| Compound | Space group | Theory | Remark | Formation energy [eV atom⁻¹] |
|---|---|---|---|---|
| Nb2Ru3Al | P4/mmm | vdW-DF | doubtful: it includes the strain energy of another functional's geometry | -0.42 |
| AlSiS3 | P-31m | BEEF-vdW | - | -0.82 |
| Ca4PbTe5 | I4/mmm | LDA | doubtful: it includes the strain energy of another functional's geometry | -1.45 |
| CaLaPd2As2 | P-3m1 | PBEsol | - | -1.13 |
| SnVPtS6 | Cm | rev-vdW-DF2 | - | -0.60 |
| Ti4Fe | I4/m | rev-vdW-DF2 | doubtful: it includes the strain energy of another functional's geometry | -0.18 |
| BaAg2Sb2 | P4/nmm | r2SCAN | - | -0.58 |
| uranium boron carbide | Cmcm | PBEsol+SOC | doubtful: it includes the strain energy of another functional's geometry | -0.50 |
| CuZn3Ga | Cmcm | HSE06 | doubtful: it includes the strain energy of another functional's geometry | -0.03 |
| Pd2Te2SeS | P3m1 | rev-vdW-DF2 | doubtful: it includes the strain energy of another functional's geometry | -0.32 |
| MgYSc | P4/nmm | PBEsol | - | -0.02 |
| Sc6Se2Te3S | C2 | PET-OMAD-S (machine-learned potential) | - | -1.49 |